| crystal | case | method | remark | result |
|---|---|---|---|---|
| bare monoclinic HfO2(001) | ordered monolayer of the amine C12H27N (R-NH2 → RNH2*, R = dodecyl) | r2SCAN+rVV10 on rev-vdW-DF2 geometries | not checked against measurements; a small difference, which magnifies errors; at one density or more, includes a rearrangement of the surface | ΔE per added molecule (2.53 → 3.79 molecules/nm², ΔE < 0 favorable) -2.5 eV |
| amorphous Al2O3 with 7.2 OH per nm² | reaction O-H* + MoO2Cl2 → O-MoO2Cl* + HCl at a full inhibitor layer of butyltrihydroxysilane (bound by Si(nBu)(OH)3 + OH* → SiC4H11O3* + H2O; 3.6 per nm²), less one molecule per cell,, 1.11 nm² cell, gas at 10 Pa | transition-state theory on r2SCAN+rVV10 | not checked against measurements; an unconfirmed saddle; one patch of a glass that a learned potential made; the slab has a lower form; with estimated vibrations | Arrhenius activation energy of the reaction from the adsorbed state at 400 °C 0.09 eV; lg(A/s⁻¹) for the forward reaction of the adsorbed reactant, T = 400 °C 13.2; log10 of the forward rate constant from the adsorbed state (s⁻¹) at 400 °C 12.5; decadic logarithm of the reverse reaction rate constant, k in s⁻¹, at 400 °C 12.3; log10 of the fraction of impinging molecules that react at 400 °C 0.0 |
| amorphous oxide with a metal composition of In:Ga:Zn = 1:3:2 | O atom (bonded to 1 In, 1 Ga and 1 Zn; to 1 In, 1 Ga and 2 Zn without the defect; 2.54 Å from the defect) at an O vacancy (charge 0; the missing O was bonded to 1 In, 1 Ga and 2 Zn; nearest metals Ga at 1.4 Å, Zn at 1.4 Å, In at 2.5 Å, Zn at 2.7 Å and Zn at 3.4 Å) | r²SCAN | not checked against measurements; a learned potential made the glass; with the core hole its sign may differ | ΔE_B(O 1s, initial state) with respect to the pristine-film O average 0.04 eV; O 1s binding energy shift in the initial-state approximation, relative to the same atom without the defect 0.08 eV |
| amorphous oxide with a metal composition of In:Ga:Zn = 3:2:1 | In atom (neighbours O at 2.03, 2.05, 2.17, 2.21, 2.32 and 2.47 Å; nearest metal In at 3.07 Å; 4.85 Å from the defect) at an O vacancy holding two H (charge +1; as H2; the missing O was bonded to 2 In, 1 Ga and 1 Zn; nearest metals Ga at 2.0 Å, Zn at 2.6 Å, In at 2.8 Å, In at 3.1 Å and In at 3.6 Å) | r²SCAN | not checked against measurements; a learned potential made the glass; it may ionize in a larger cell; this method's Ga and In couplings were 30 to 70% too small in two measured radicals; the isotropic part lacks core polarization; this form is never the stable one in HSE06 | Fermi contact term for ¹¹⁵In 203 MHz; A_min(¹¹⁵In) (hyperfine principal value of smallest magnitude) 201 MHz; principal value of A(¹¹⁵In) with the second-largest magnitude 201 MHz; ¹¹⁵In hyperfine coupling tensor principal component (largest in magnitude) 208 MHz |
| process SnF3Cl(g) + e⁻ → SnF3(g) + Cl⁺(g) + 2e⁻ | - | CCSD(T)//ωB97X-D3(BJ) | not checked against measurements | thermodynamic threshold energy at 0 K 16.53 eV |
| aqueous conversion of [Cu(C6H4NO2)(H2O)4]⁺ (octahedral, doublet, ligand bound by 1 carboxyl O and 1 ring N) to [Cu(C6H4NO2)(H2O)2]⁺ (square planar, doublet, ligand bound by 1 carboxyl O and 1 ring N) | balanced by liquid water; ligand, in any protonation state: picolinate | ωB97M-V/SMD//B3LYP-D4 with no outer waters | not checked against measurements | change in standard Gibbs free energy at 25 °C 12.0 kJ/mol |
| reaction N2* → 2 N* on Si-terminated TiSi(210) (axes b < c < a) | - | rev-vdW-DF2 | - | breaking N–N bond length in the transition state 1.79 angstrom; magnitude of the imaginary frequency at the transition state in the rigid-slab approximation 581 cm⁻¹; transition-state net Bader charge of the adsorbate -2.44 e; ZPE(TS) − ZPE(reactant state) -0.06 eV |
| Cu2O(100) with 5.6 bridging OH per nm² (a model of copper's native oxide), carrying the product of O-H* + RuO4 → O-RuO3(OH)* | reaction RuO3(OH)* + H2 → (RuO3(OH)·H2)* (with its H-H bond parted), 1.43 nm² surface unit cell | r2SCAN+rVV10 | not checked against measurements; the precursor's own reaction is doubtful | activation energy from the adsorbed state 0.65 eV; apparent activation energy relative to the separated reactants 0.55 eV; reaction energy with the products still adsorbed, referenced to the separated reactants -2.27 eV |
| amorphous In-Ga-Zn oxide (In:Ga:Zn = 1:1:4) | Zn atom (bonded to 4 O; 3.24 Å from the defect) at an O vacancy holding one H (charge +1; as H on metal; the missing O was bonded to 1 Ga and 2 Zn; nearest metals Ga at 1.7 Å, Zn at 1.9 Å, Zn at 2.9 Å, Ga at 3.4 Å and Zn at 3.4 Å) | HSE06 on r2SCAN geometries | such values missed their lab check; a learned potential made the glass | ⁶⁷Zn quadrupole coupling constant (C_Q) 15.0 MHz |
| bare TiN(100) surface | reaction [C4H9O3P]H* + RuCp2 → [C4H9O3P]Ru(C5H5)* + CpH (RuCp2 = bis(cyclopentadienyl)ruthenium) at a full inhibitor layer of butylphosphonic acid (bound by BuPO3H2 → PC4H10O3* + ½ H2; 5.6 per nm²), cell footprint 1.78 nm², gas pressure set to 10 Pa | transition-state theory on optB88-vdW//r2SCAN+rVV10 | not checked against measurements; from a constrained structure, not a true saddle; its electronic state is in doubt; with estimated vibrations | Arrhenius activation energy of the reaction from the adsorbed state at 250 °C 8.95 eV; log10 of the forward rate constant from the adsorbed state (s⁻¹) at 250 °C -73.5 |
| elementary step MoCl3* + * → MoCl2* + Cl* on Mo5Si3(110) with Si termination | - | harmonic transition-state theory on r2SCAN+rVV10//rev-vdW-DF2 | the same calculation in rev-vdW-DF2 missed its lab check on barriers | log10 k_fwd (s⁻¹) at 200 °C 5.5; log10 k_fwd (s⁻¹) at 300 °C 6.7; log10 k_fwd (s⁻¹) at 400 °C 7.5; log10 of the reverse rate coefficient in s⁻¹ per surface site at 300 °C, for unit coverages of the reacting species 4.8 |
| the aqueous cleavage of the Sn-O bond of Sn(OH)3-OSn(OH)3 (a cluster model of SnO2) by HF | 4 further explicit waters, etchant at 1 mol/L, a path on which the metal first binds the new group | ωB97M-V/SMD//B3LYP-D4 | this method missed its lab check; the metal has fewer neighbors than in many solids, so may react far more easily than its film; the metal may hold too few waters; ωB97M-V's barriers on metals are below measured ones; forms with a further bridge, which can be much lower, were left out | gas-phase electronic energy term in the Gibbs free energy barrier ΔG‡ at 25 °C 48.2 kJ/mol; continuum solvation contribution to the Gibbs energy of activation at 25 °C 2.4 kJ/mol; ΔZPE term of the free-energy barrier ΔG‡ at 25 °C 3.9 kJ/mol; thermal enthalpy contribution to ΔG‡ at 25 °C -2.2 kJ/mol; entropic barrier −TΔS‡ at 25 °C 3.9 kJ/mol |
| H3PO4-aided aqueous reaction of water with the SiO2 model cluster Si(OH)F2-OSi(OH)3 that breaks the Si–O bond | microsolvated by 3 extra waters, 1 mol/L etchant, associative route, not the most favorable path found | ωB97M-V/C-PCM//B3LYP-D4 | this method missed its lab check | overall free-energy barrier ΔG‡ (25 °C, largest climb from the reactants or any earlier minimum) 74.1 kJ/mol |
| amorphous In-Ga-Zn oxide (In:Ga:Zn = 5:1:3) | In atom (bonded to 6 O; 3.89 Å from the defect) at an O vacancy (charge +2; the missing O was bonded to 1 In, 1 Ga and 2 Zn; nearest metals Zn at 2.0 Å, Zn at 2.3 Å, In at 2.6 Å, Ga at 2.9 Å and Ga at 3.2 Å) | LAK on r2SCAN geometries | such values missed their lab check, which had only other elements; a learned potential made the glass; includes a lasting rearrangement of the glass | quadrupole coupling constant C_Q of ¹¹⁵In -143 MHz |
| amorphous Si3N4 with surface densities of 4.3 NH2 and 4.3 NH per nm² | aniline adsorbed, cell footprint 1.16 nm², gas pressure set to 10 Pa | transition-state theory on ωB97M-V//r2SCAN+rVV10 | not checked against measurements; one patch of a glass that a learned potential made; the reference surface relaxed to a lower form; the slab has a lower form | lg θ_eq for molecular adsorption at 250 °C, with no reactions considered -5.1 |
| polar orthorhombic (Pca21) HfO2 with Sr on 3.12% of the cation sites and compensating vacancies on 1.56% of the O sites | (001) film at -3% biaxial strain, one quasi-random Hf31SrO63 cell, lowest unconstrained path found for polarization reversal in 32 formula units | HSE06 on r2SCAN+rVV10 geometries | - | computed E_gap (at the transition state) 5.73 eV |